Calculated properties

compound	space group	system	theory	result
BaSr2Cu3As3	R32, #155	-	HSE06	formation enthalpy -0.9 eV atom⁻¹
Ca3Ru4Ge4	I-43m, #217	Zn incorporated on the Ge sublattice, 1 out of 12	r²SCAN	substitution energy 1.6 eV